DFT results

| Compound | Space group | System | Method | Remark | N(E) within ~0.2 eV of E_F [states/eV per atom] |
|---|---|---|---|---|---|
| HfAuAg | - | film, in (110) orientation,, roughly 8 Å in thickness, outermost Ag sites occupied by Cd | HSE06 | - | 0.493 |
| HfAuN(100) | I4/mmm | 5.8 Å thick film | r2SCAN | doubtful | 0.156 |